According to DFT-HSE06, BaGe(AsO4)2 (space group C2/m) has a theoretical E_gap of 5.1 eV.

At the r²SCAN+U level, Tl2Cu(CO3)2 (space group P21/c) shows a mean Tl Bader volume of 29.7 Å^3, a mean Cu Bader volume of 9.2 Å^3, a mean C Bader volume of 3.3 Å^3 and a mean O Bader volume of 13.9 Å^3.

At the r²SCAN+rVV10 level, C23H13NO2 (space group P2_1/m) shows a C 2p electron count per atom (filled states) of 2.7, a normalized first moment of the occupied C 2p projected density of states about the VBM of -4.88 eV, a H 1s electron count per atom (filled states) of 0.7, a normalized first moment of the occupied H 1s projected density of states about the VBM of -5.74 eV, an O 2p electron count per atom (filled states) of 4.5 and a normalized first moment of the occupied O 2p projected density of states about the VBM of -3.55 eV.

At the r²SCAN+rVV10 level, Sr6Bi2AsN (space group P2_1/c) shows a rate of change of the band gap with pressure of 71.5 meV/GPa, a theoretical volumetric deformation potential of the energy gap of -2.79 eV, a theoretical rate of change of the minimum vertical gap with the natural logarithm of volume of -2.79 eV and a bulk modulus B of 39.0 GPa.

At the DFT-r2SCAN level, RhIr5B4 (space group C2/m) shows a CIE L* of 78, a color coordinate a* of 1, a CIELAB yellow-blue coordinate b* of 8 and a CIELAB chroma C* of 8.

According to DFT-r2SCAN, Li2PaRuO6 (space group R-3) has an average volume per atom of 11 A^3/atom.

According to DFT-HSE06, Li4HoSc3Se8 (space group R-3m) (remark: 4f levels left out) has a theoretical E_gap of 2.1 eV.

At the DFT-r2SCAN level, BaPdCuAl5 (space group Imm2) shows an orbital-resolved DOS at E_F for Ba 5d (eV⁻¹ per Ba atom) of 0.35, an orbital-resolved DOS at E_F for Pd 4d (eV⁻¹ per Pd atom) of 0.15, an orbital-resolved DOS at E_F for Cu 3d (eV⁻¹ per Cu atom) of 0.072 and an orbital-resolved DOS at E_F for Al 3p (eV⁻¹ per Al atom) of 0.27.

At the DFT-r2SCAN level, SrCuF6 (space group P-1) shows an energy above hull (E_hull) of 0.0 meV/atom, a cohesive energy of 3.80 eV/atom and a density ρ of 4.54 g/cm3.

According to r²SCAN+U, Fe2OF3 (space group Cm) has a first-neighbor distance r(Fe–O) of 1.84 angstrom and a first-neighbor distance r(Fe–F) of 1.96 angstrom.

At the DFT-r2SCAN level, Cu2Zn (space group Cmcm) shows an imaginary part of the dielectric constant due to interband transitions at 0.5 eV of 18, an imaginary part of the dielectric constant due to interband transitions at 0.75 eV of 11, an imaginary part of the dielectric constant due to interband transitions at 1 eV of 21, an imaginary part of the dielectric constant due to interband transitions at 1.25 eV of 25, an imaginary part of the dielectric constant due to interband transitions at 1.5 eV of 25 and an imaginary part of the dielectric constant due to interband transitions at 2 eV of 4.9.

At the r²SCAN+rVV10 level, K2ThI2Br4 (space group I4/mmm) shows a K 3p electron count per atom (filled states) of 6.0, a normalized first moment of the occupied K 3p projected density of states about the VBM of -12.99 eV, a Th 6d electron count per atom (filled states) of 2.3, a Th 5f electron count per atom (filled states) of 0.7, a normalized first moment of the occupied Th 5f projected density of states about the VBM of -0.82 eV and an I 5p electron count per atom (filled states) of 5.4.